First-principles data

Pca2₁ Hf0.5Zr0.5O2 with 3.12% Mg on cation sites, compensated by vacancies on 1.56% of O sites, (001) film at 0% biaxial strain, one quasi-random Zr16Hf15MgO63 cell, single domain, axis 1 the long one and 3 along the polarization as counted from fluorite / PBEsol (remark: not checked against measurements) / piezoelectric constant e33 -1.27 C/m2 / piezoelectric constant e31 -1.35 C/m2 / piezoelectric constant e32 -1.51 C/m2 / piezoelectric constant e15 -0.22 C/m2 / piezoelectric constant e24 0.71 C/m2
wurtzite Al0.75Sc0.25N in which Zn replaces 4.17% of the cations and O replaces 4.17% of the anions, stress-free, one quasi-random Al34Sc12Zn2N46O2 cell, single domain / r2SCAN+rVV10 (remark: not checked against measurements) / piezoelectric constant e33 2.25 C/m2 / piezoelectric constant e31 -0.71 C/m2 / piezoelectric constant e15 -0.29 C/m2 / effective e31 of a clamped film -1.88 C/m2
wurtzite GaN with Li on 4.17% of the cation sites and Ti on 8.33% of the cation sites, stress-free, one quasi-random Ga42Ti4Li2N48 cell, single domain / r2SCAN+rVV10 (remark: not checked against measurements) / piezoelectric constant e33 0.83 C/m2 / piezoelectric constant e31 -0.40 C/m2 / piezoelectric constant e15 -0.26 C/m2 / effective e31 of a clamped film -0.64 C/m2
wurtzite-structure AlN with 8.33% of its cation sites occupied by La, (0001) film at -3% biaxial strain, one quasi-random Al44La4N48 cell, single domain / PBEsol (remark: not checked against measurements) / piezoelectric constant e33 1.10 C/m2 / piezoelectric constant e31 -0.74 C/m2 / piezoelectric constant e15 -0.70 C/m2 / effective e31 of a clamped film -1.08 C/m2
Pca2₁ ZrO2 with 6.25% Pb on cation sites, compensated by vacancies on 3.12% of O sites, stress-free, one quasi-random Zr30Pb2O62 cell, single domain, axis 1 the long one and 3 along the polarization as counted from fluorite / r2SCAN+rVV10 (remark: not checked against measurements) / piezoelectric constant e33 -1.45 C/m2 / piezoelectric constant e31 -1.68 C/m2 / piezoelectric constant e32 -2.08 C/m2 / piezoelectric constant e15 -0.25 C/m2 / piezoelectric constant e24 0.65 C/m2
Zn/Si co-substituted wurtzite AlN with cation-site fractions of 16.7% Zn and 16.7% Si, (0001) film at +3% biaxial strain, one quasi-random Al32Zn8Si8N48 cell, single domain / r2SCAN+rVV10 (remark: not checked against measurements) / piezoelectric constant e33 1.76 C/m2 / piezoelectric constant e31 -0.31 C/m2 / piezoelectric constant e15 -0.11 C/m2 / effective e31 of a clamped film -0.88 C/m2
Pca2₁ Hf0.5Zr0.5O2 with 12.5% Dy on cation sites, compensated by vacancies on 3.12% of O sites, stress-free, one quasi-random Hf14Zr14Dy4O62 cell, single domain, axis 1 the long one and 3 along the polarization as counted from fluorite / r2SCAN+rVV10 (remark: not checked against measurements; functionals disagree widely) / piezoelectric constant e33 -0.76 C/m2
orthorhombic Pca2_1 HfO2 with Al and Si on 6.25% and 3.12% of the cation sites and compensating V_O on 1.56% of the O sites, stress-free, one quasi-random Hf29Al2SiO63 cell, single domain, axis 1 the long one and 3 along the polarization as counted from fluorite / PBEsol (remark: not checked against measurements) / piezoelectric constant e33 -1.43 C/m2 / piezoelectric constant e31 -1.67 C/m2 / piezoelectric constant e32 -1.55 C/m2 / piezoelectric constant e15 -0.48 C/m2 / piezoelectric constant e24 0.92 C/m2